Formula	Symmetry	Functional	Remark	Formation energy from the elements [eV/atom]
CoFe₃Pd₂	P4/mmm	MACE-MPA-0 (machine-learned potential)	-	-0.02
Ba₂MnO₆Sn	Fm-3m	r²SCAN+rVV10	not the ground state	-2.57